AuMo4 (Fmmm); PET-OMat-S (machine-learned potential); enthalpy of formation 0.1 eV/atom
Li3PSe4 (Pmn2_1), under biaxial strain of -2.4% in the (010) plane; HISS (remark: doubtful); me* 0.70 m0
C5H5I3Zr (P2_1/m), at 1.5 gigapascals; M06-2X; calculated smallest direct gap 5.804 eV
C50H60N4S2 (P-1), at 4 gigapascals; PET-OMat-S+D3(BJ) (machine-learned potential); lowest q = 0 optical phonon frequency ν_opt (minus sign if imaginary) 43.71 cm-1
Cu4As6N12O (I-43m), keeping the Cu4P6N12O lattice; HSE03; calculated bandgap 0.0 eV
Ga2PAs (Cm); DFT-LDA; calculated bandgap 1.0 eV [experimental value: GaP0.5As0.5 (alloy, F-43m): band gap 2.05 eV]
CsTlTaCl6 (P3m1), +1.5% biaxial strain in the (0001) plane; GGA-PBEsol; electronic DOS in a window of about ±0.2 eV centered on the Fermi energy 1.031 states/eV per atom; energy difference ΔE with respect to the unstrained lattice 1.420 meV atom⁻¹; average in-plane stress (σxx + σyy)/2 (tensile > 0) 0.527 GPa
CO2 (P4_2/mnm), at 6 gigapascals; r²SCAN; calculated bandgap 7.3 eV